DFT results

crystal & symmetry & system & functional & result \\
\hline
MoSiC2 & P1 & neutral Si on the Mo site (site 1 of 3), 24-atom cell, μi = μi(pure element) & r2SCAN & formation energy E_f 0.47 eV \\
Pt3Pd2 & - & (110) surface slab, roughly 8 Å in thickness, corresponding to a {100} face of the cubic parent & r2SCAN & density of states within about 0.2 eV of the Fermi energy 1.611 states/eV per atom \\
CuHgF5 & C2/m & Cd dopant on a Cu site, site fraction 1/4 & PBEsol & energy of substitution -1.07 eV \\
Mg2Zn3S3Te2 & R3m & (11-20) surface, 6.1 Å film & HSE06 & electron affinity χ 3.00 eV \\
LaNbO4 & I41/a & Rh substituting for Nb, 1 in 8 & DD-r2SCANH & calculated ε(lowest unoccupied) − ε(highest occupied) 3.520 eV \\
α-diarsenic triselenide & - & Co dopant on an As site (site 1 of 2), site fraction 1/16 & r2SCAN+rVV10 & energy of substitution 1.23 eV \\
cadmium polonide (CdPo) & F-43m & (110) surface plane, film thickness 9.5 Å & r2SCAN & mean nearest-neighbour distance 2.874 Å; height difference between the highest and lowest nuclei in the film 7.687 Å; minimum nearest-neighbour distance 2.868 Å \\
Ti3AuH3 & Pm-3n & - & PBEsol & density of states within about 0.4 eV of the Fermi energy 0.547 states/eV per atom \\